First-principles data

Formula; Symmetry; Theory; Result
SnHfSc; #194; DFT (r2SCAN); "width of the hyperbolic energy window 0.00 eV; C*ab 3; L* 75; a* value 3; b* component in CIE L*a*b* color space -1; minimum plasma energy over polarizations 2.90 eV"
Mo5W4; #139; DFT (r2SCAN); "width of the hyperbolic energy window 0.00 eV; C*ab 1; L* 80.1; a* value 1; b* component in CIE L*a*b* color space 0.0; minimum plasma energy over polarizations 7.53 eV"
InNi2Dy2; #127; r²SCAN+rVV10; "width of the hyperbolic energy window 0.00 eV; C*ab 3; L* 79.7; a* value 0.00; b* component in CIE L*a*b* color space 3; minimum plasma energy over polarizations 3.61 eV"
Ir2NbTi3; #99; DFT (r2SCAN); "width of the hyperbolic energy window 0.00 eV; C*ab 3; L* 80; a* value 0.00; b* component in CIE L*a*b* color space -3; minimum plasma energy over polarizations 2.28 eV"
Nb5Ta6; #12; r²SCAN+rVV10; "width of the hyperbolic energy window 0.00 eV; C*ab 6; L* 73; a* value 5; b* component in CIE L*a*b* color space -3; minimum plasma energy over polarizations 6.91 eV"
InY5Te4; #87; r²SCAN+rVV10; "width of the hyperbolic energy window 0.00 eV; C*ab 9; L* 66.4; a* value 0.00; b* component in CIE L*a*b* color space 9; minimum plasma energy over polarizations 3.33 eV"
DyTh3Pd12; P-3m1; DFT (r2SCAN); "width of the hyperbolic energy window 0.00 eV; C*ab 4; L* 75; a* value -1; b* component in CIE L*a*b* color space -3; minimum plasma energy over polarizations 3.01 eV"
Ta5GeB2; #140; DFT (r2SCAN); "width of the hyperbolic energy window 0.00 eV; C*ab 3; L* 75.8; a* value 1; b* component in CIE L*a*b* color space 3; minimum plasma energy over polarizations 3.50 eV"
Sc4CSb2; #139; DFT (r2SCAN); "width of the hyperbolic energy window 0.00 eV; C*ab 5; L* 65; a* value 1; b* component in CIE L*a*b* color space -5; minimum plasma energy over polarizations 2.26 eV"
CrB-type molybdenum monoboride; -; DFT (r2SCAN); "width of the hyperbolic energy window 0.00 eV; C*ab 4; L* 80; a* value 2; b* component in CIE L*a*b* color space 4; minimum plasma energy over polarizations 6.11 eV"
NbMoB; Cmcm; DFT (r2SCAN); "width of the hyperbolic energy window 0.00 eV; C*ab 3; L* 78.6; a* value 0.00; b* component in CIE L*a*b* color space 3; minimum plasma energy over polarizations 4.37 eV"
bismuth-V; -; r²SCAN+rVV10; "width of the hyperbolic energy window 0.00 eV; C*ab 5; L* 91; a* value 1; b* component in CIE L*a*b* color space 5; minimum plasma energy over polarizations 10.57 eV"
BiLa2N; #129; DFT (r2SCAN); "width of the hyperbolic energy window 0.00 eV; C*ab 2; L* 67.5; a* value -1; b* component in CIE L*a*b* color space -1; solar-weighted absorptance of a planar surface 64 %"
W5Ta; #65; DFT (r2SCAN); "width of the hyperbolic energy window 0.00 eV; C*ab 3; L* 79; a* value 2; b* component in CIE L*a*b* color space 2; minimum plasma energy over polarizations 6.35 eV"
α-diplatinum silicide; -; DFT (r2SCAN); "width of the hyperbolic energy window 0.00 eV; C*ab 4; L* 82.4; a* value 1; b* component in CIE L*a*b* color space 3; minimum plasma energy over polarizations 6.19 eV"
Co2Si; Pnma; r²SCAN+rVV10; "width of the hyperbolic energy window 0.00 eV; C*ab 5; L* 79; a* value 0.00; b* component in CIE L*a*b* color space 5; minimum plasma energy over polarizations 2.71 eV"